Calculated properties

* Sc3Ga3Al2 in #63: r2SCAN PDOS(E_F) of scandium 3d orbitals per eV per atom of Sc 1.09, PDOS(E_F) of gallium 4s orbitals per eV per atom of Ga 0.030, PDOS(E_F) of gallium 4p orbitals per eV per atom of Ga 0.27, PDOS(E_F) of aluminum 3p orbitals per eV per atom of Al 0.23
* Sc7Fe2Se2 in #44: r2SCAN PDOS(E_F) of scandium 3d orbitals per eV per atom of Sc 0.44, PDOS(E_F) of iron 3d orbitals per eV per atom of Fe 0.24, PDOS(E_F) of selenium 4p orbitals per eV per atom of Se 0.038
* MnRuIrAl in F-43m: r2SCAN PDOS(E_F) of manganese 3d orbitals per eV per atom of Mn 0.51, PDOS(E_F) of ruthenium 4d orbitals per eV per atom of Ru 0.77, PDOS(E_F) of iridium 5d orbitals per eV per atom of Ir 0.46, PDOS(E_F) of aluminum 3p orbitals per eV per atom of Al 0.098
* YbPdH3 in Pm-3m: r2SCAN PDOS(E_F) of ytterbium 5d orbitals per eV per atom of Yb 0.24, PDOS(E_F) of ytterbium 4f orbitals per eV per atom of Yb 0.72, PDOS(E_F) of palladium 4d orbitals per eV per atom of Pd 0.16, PDOS(E_F) of hydrogen 1s orbitals per eV per atom of H 0.041